First-principles data

BiAs (bismuth arsenide) (No. 160) by r2SCAN meta-GGA → width of the photon-energy interval showing hyperbolic behaviour 0.00 eV, chroma C* 2, lightness index L* 91, a* (+ red, − green) -1, b* (yellowness/blueness) -2, α_sol (flat surface) 26 %